DFT results

* LiSrP (space group #187), Lu atom occupying a Sr lattice site (Lu(Sr)), 1 in 8: MACE-MPA-0 (machine-learned potential) substitution energy E_sub 0.4 eV
* La3GaO6 (space group #36), H atom occupying an O lattice site (H(O)) (site 1 of 4), 1 in 24: r²SCAN+rVV10 substitution energy E_sub 5.5 eV
* BGO (bismuth orthogermanate), Si atom occupying a Bi lattice site (Si(Bi)), 1 in 8: GGA-PBEsol substitution energy E_sub -0.5 eV
* SnGeSi10 (space group #25), As atom occupying a Si lattice site (As(Si)) (site 7 of 10), 1 in 20: LDA (remark: doubtful: it includes the strain energy of another functional's geometry) substitution energy E_sub 0.4 eV